DFT results

Zr2PdNiCu2Ga2 [No. 115], neutral V_{Cu} center (14-fold site), cell size N_atoms = 32 / r²SCAN+rVV10 / near-Fermi-level density of states (DOS, window half-width ≈ 0.4 eV): 0.432 states/eV per atom
LaCuO3 [R-3c] / HSE03 / near-Fermi-level density of states (DOS, window half-width ≈ 0.4 eV): 0.210 states/eV per atom
InAl3N3As [No. 6] / LDA / near-Fermi-level density of states (DOS, window half-width ≈ 0.4 eV): 0.056 states/eV per atom
Zr3IrRhAuZn3 [P3], Al substituting for Zn, 1 in 9 / PBEsol / near-Fermi-level density of states (DOS, window half-width ≈ 0.4 eV): 0.584 states/eV per atom
Sr3MgIn [No. 15] / HSE06 / near-Fermi-level density of states (DOS, window half-width ≈ 0.4 eV): 0.595 states/eV per atom
Ba2MgAg3Zn4 [P-4m2], neutral Ag-on-Zn antisite (site 2 of 3), 30-atom cell / HSEsol / near-Fermi-level density of states (DOS, window half-width ≈ 0.4 eV): 0.467 states/eV per atom
La5P4Sb [No. 12], neutral V_{La} center (next to 6 P), cell size N_atoms = 30 / HSE12s / near-Fermi-level density of states (DOS, window half-width ≈ 0.4 eV): 0.436 states/eV per atom
MgZrRhNi [No. 216] / r²SCAN / near-Fermi-level density of states (DOS, window half-width ≈ 0.4 eV): 0.639 states/eV per atom
Y3RhAlIn2Ge2 [Ama2] / HSE06 / near-Fermi-level density of states (DOS, window half-width ≈ 0.4 eV): 0.249 states/eV per atom
Mg2In9Ga [No. 123], neutral Mg_{i} center, cell size N_atoms = 24 / r²SCAN / near-Fermi-level density of states (DOS, window half-width ≈ 0.4 eV): 0.361 states/eV per atom
TaRuCu2 [No. 139], Ni_{Ru} center, 1 out of 9 / HISS / near-Fermi-level density of states (DOS, window half-width ≈ 0.4 eV): 0.256 states/eV per atom
Mg6PtGa2 [No. 189], Cu_{Pt} center, 16.7% Cu doping / HSE06 / near-Fermi-level density of states (DOS, window half-width ≈ 0.4 eV): 0.301 states/eV per atom
Pt7Ag [No. 225], neutral Pt_{Ag} center, cell size N_atoms = 32 / rev-vdW-DF2 / near-Fermi-level density of states (DOS, window half-width ≈ 0.4 eV): 1.316 states/eV per atom
Co3Si [No. 194], Cr_{Co} center, 1 out of 18 / HSEsol (remark: doubtful: the cells may be in different spin or electronic states, so their differences needn't come from the stated change) / near-Fermi-level density of states (DOS, window half-width ≈ 0.4 eV): 0.311 states/eV per atom
Zr6MnSn2 [P-62m], neutral Zr vacancy (14-fold site), 27-atom cell / r²SCAN / near-Fermi-level density of states (DOS, window half-width ≈ 0.4 eV): 0.917 states/eV per atom
La2Ni2SbP [No. 187] / WC / near-Fermi-level density of states (DOS, window half-width ≈ 0.4 eV): 0.633 states/eV per atom
La2Ag3Zn4In [P-4m2], neutral La-on-Ag antisite (4-fold site), 30-atom cell / HSE06 / near-Fermi-level density of states (DOS, window half-width ≈ 0.4 eV): 0.555 states/eV per atom
SrMg2PtIn [No. 107], neutral Mg_{Pt} center, cell size N_atoms = 25 / PBEsol / near-Fermi-level density of states (DOS, window half-width ≈ 0.4 eV): 0.542 states/eV per atom
Y4As3Te [Pmmm], P substituting for Te, 1 in 4 / HSE12s / near-Fermi-level density of states (DOS, window half-width ≈ 0.4 eV): 0.179 states/eV per atom
Zr15TaAu4C8As4 [P3m1] / WC / near-Fermi-level density of states (DOS, window half-width ≈ 0.4 eV): 0.540 states/eV per atom
Ti3In [Pm-3m], Au substituting for In, 1 in 8 / r²SCAN+SOC / near-Fermi-level density of states (DOS, window half-width ≈ 0.4 eV): 1.223 states/eV per atom
Zr3AgZn2 [No. 123], Zr-site vanadium (13-fold site), 1 out of 12 / HSE06 / near-Fermi-level density of states (DOS, window half-width ≈ 0.4 eV): 0.498 states/eV per atom / DOS spin polarization near EF: -2.72 % / maximum local spin moment: 2.780 Bohr magnetons
plutonium trihydride (PuH3) [No. 164], Y_{Pu} center, 1 out of 12 / HSE06 / near-Fermi-level density of states (DOS, window half-width ≈ 0.4 eV): 0.014 states/eV per atom / total magnetic moment per cell: 5 Bohr magnetons / maximum local spin moment: 4.101 Bohr magnetons
Ti2Pd2InGa [No. 187] / HSE06 / near-Fermi-level density of states (DOS, window half-width ≈ 0.4 eV): 0.501 states/eV per atom